Simulation summary

## TiNbMoCo (F-43m, #216)
DFT (PBEsol) results
cell length a: 6.143 angstrom
calculated density: 8.472 g/cm3
mean nearest-neighbour distance: 2.660 angstrom
average distance from Co to its 8 nearest neighbors: 2.660 angstrom

## Ba2BiNbO6(010) surface (C2/m, #12), film thickness 6.0 Å
r²SCAN+rVV10 results
EA: 2.19 eV